According to r2SCAN+U, scaled to measurement, Mg$_{2}$Sn$_{3}$O$_{8}$ [P4$_{3}$32, cubic] (ion: Mn2+) has an energy of Mn²⁺'s emission from r2SCAN+U of 2.47 eV.
At the r2SCAN+U, scaled to measurement level, Sr2CaO3 [P-3m1] shows an energy of Mn²⁺'s emission from r2SCAN+U of 2.08 eV.
At the r2SCAN+U, scaled to measurement level, BaCa2Zn3Te2O12 [I41/acd] shows an energy of Mn²⁺'s emission from r2SCAN+U of 2.34 eV.
According to r2SCAN+U, scaled to measurement, Zn13Sb2O16F4 [I-4] (ion: Mn2+) has an energy of Mn²⁺'s emission from r2SCAN+U of 2.36 eV.